Calculated properties

bare (001) surface of C54-TiSi2, surface Ti atom (bonded to 2 H and 8 Si; level with the adsorbate-free surface's top heavy atom) beside intact adsorbed H2, adsorbed at an areal density of 0.64/nm²; PBEsol ΔSCF on r2SCAN+rVV10 geometries (remark: its lab check passed, but had no case like this; the thin slab distorts; the surface is metastable, as it has a lower form; its calibration, in a metal, may not carry over); core-level Ti 2p3/2 binding energy (from the Fermi level, calibrated to one measured line) 453.71 eV
O-terminated TiN(111) (1 ML of O on the sites of the next N layer, with H on one third of the O atoms), surface Ti atom (bonded to 2 O and 3 N, and to O of the adsorbate; 1.1 Å below the adsorbate-free surface's top heavy atom; one of 3 alike) beside reacted OH (split into O (on Ti) and H2O (with OH from the slab, with no bond to the surface)), adsorbed at an areal density of 1.08/nm²; RPBE ΔSCF on r2SCAN+rVV10 geometries (remark: its lab check passed, but had no case like this; an idealized termination; its calibration, in a metal, may not carry over; other products may be lower); core-level Ti 2p3/2 binding energy (from the Fermi level, calibrated to one measured line) 455.32 eV
amorphous HfO2 between TiN(001) electrodes with 5.2 more O per nm², Ti atom (bonded to 2 O at 1.85 to 2.20 Å and 4 N at 2.07 to 2.15 Å; bonded to the added O; in the electrode's outer plane) at O on N's site (in the electrode's outer plane) in a stack; r2SCAN ΔSCF (remark: atoms' shifts narrowly missed their lab check; one small model of the interface; the stack has a lower, rebuilt form); core-level Ti 2p3/2 binding energy (from the Fermi level, calibrated to one measured line) 455.73 eV; core-level Ti 2p binding-energy shift (relative to the mean line inside the electrode without the defect) 0.67 eV
hydroxylated (001) face of anatase-phase TiO2 bearing 4.7 terminal OH groups per square nanometer, surface Ti atom (bonded to 5 O, and to O of the adsorbate; 1.5 Å below the adsorbate-free surface's top heavy atom) beside the adsorbed product of the step O-TiCl3* + H2O → O-TiCl2(OH)* + HCl (earlier: TiCl4 binds at O-H and loses Cl as HCl), adsorbed at an areal density of 0.78/nm²; PBEsol ΔSCF on r2SCAN+rVV10 geometries (remark: its lab check passed, but had no case like this; the real surface's full reconstruction is left out; its calibration, in a metal, may not carry over; the product may have lower forms; less sure for a transition metal in a compound); core-level Ti 2p3/2 binding energy (from the vacuum level of the adsorbate-free surface, calibrated to one measured line) 463.09 eV